Computed values

* LiTl2SbO6 (#146): DFT (r2SCAN) per-atom electron population of the occupied Sb(5p) states 1.1, mean energy of the filled antimony 5p states measured from the valence band edge -3.96 eV, per-atom electron population of the occupied O(2p) states 5.0, mean energy of the filled oxygen 2p states measured from the valence band edge -1.96 eV
* ScZrC (C2/m): DFT (r2SCAN) per-atom electron population of the occupied Sc(3d) states 1.7, occupied Sc 3d band centre relative to E_F -1.75 eV, per-atom electron population of the occupied Zr(4d) states 2.9, occupied Zr 4d band centre relative to E_F -2.03 eV, per-atom electron population of the occupied C(2p) states 3.4, occupied C 2p band centre relative to E_F -2.78 eV
* La7Te (Cmcm): DFT (r2SCAN) per-atom electron population of the occupied La(5d) states 2.2, occupied La 5d band centre relative to E_F -0.96 eV, per-atom electron population of the occupied La(4f) states 0.1, occupied La 4f band centre relative to E_F -0.74 eV, per-atom electron population of the occupied Te(5s) states 1.6, occupied Te 5s band centre relative to E_F -12.11 eV
* YPt2In (#194): DFT (r2SCAN) per-atom electron population of the occupied Y(4d) states 2.0, occupied Y 4d band centre relative to E_F -2.86 eV, per-atom electron population of the occupied Pt(5d) states 9.0, occupied Pt 5d band centre relative to E_F -3.24 eV, per-atom electron population of the occupied In(5s) states 1.2, occupied In 5s band centre relative to E_F -6.29 eV